- an extra Rh atom in amorphous Zr2Al2O7, charge -1, Fermi level at mid-gap, mean over cells' lowest sites: PBEsol on r2SCAN geometries (remark: not checked against measurements; a learned potential made the glass) solution energy relative to bulk Rh 3.50 eV, solution energy with a gas-phase Rh atom as reference -3.17 eV
- Si dangling bond (backed by two C and one N) with added NH2 near the interface of nitrided SiO2 on 4H-SiC(11-20), site 0.7 Å into 4H-SiC from slab interface 1: HISS (remark: one site in one model; the site was built around H, so may be tight; a lower structure may be missing; its depth differs with its charge; not checked against measurements) passivation reaction energy (negative if exothermic) exchanging atoms with N2 molecules and H2 molecules (Fermi level at mid-gap of 4H-SiC) -3.25 eV, defect passivation reaction energy from NH3 evolving 1/2 H2, exothermic negative, E_F at midgap of 4H-SiC -2.03 eV
- SiCl4 adsorbed on a MnP-type RhSi(011) slab (axes b < a < c), Si-terminated and precovered with 10.1 F per nm², cell cross-section 1.58 nm^2: rev-vdW-DF2 (remark: the surface itself rearranges; the layer rearranges into a lower form than its reference; the layer has a lower arrangement that the search missed; may include a further rebuilding of the surface) net QTAIM charge on the adsorbate 0.09 e, work function change upon adsorption, ΔΦ -0.43 eV, highest-frequency harmonic mode of the adsorbate 611 cm-1
- P-doped silica glass (PSG, atomic P/Si = 1/8, Si32P4O74 supercell), reaction P-O + H2S → P-SH + H-O of one molecule with one P-O bond, at a representative 1.55 Å P–O bond, attacked P coordinated by 4 O, leaving O by 1 P and 1 Si, P–O–Si angle 152°: rev-vdW-DF2 on r2SCAN+rVV10 geometries (remark: the same calculation in r2SCAN+rVV10 missed its lab check on reaction energies; the glass is a bond-switching model) reaction energy relative to the gas-phase molecule and the pristine glass (negative = exothermic) 0.70 eV